DFT results

clean In-adatom InN(0001)-(2×2) surface, reaction B(C2H5)3(g) → B(C2H5)2* + C2H5* (dissociative adsorption; B(C2H5)2 goes to the In adatom and C2H5 to the In rest atom) at an adatom and the nearest rest atom (bare In and bare In), slab model with a 1.30 nm² lateral cell / transition-state theory on r2SCAN+rVV10 (remark: this method missed its lab check on barriers; its electronic state is in doubt; the path was followed in a higher electronic state; the surface has already gained unpaired spins) / log10 k (s⁻¹) for barrier crossing from the adsorbed state, 400 °C 4.9 / log10 k (s⁻¹) for barrier crossing from the adsorbed state, 550 °C 6.4 / log10 k (s⁻¹) for barrier crossing from the adsorbed state, 700 °C 7.4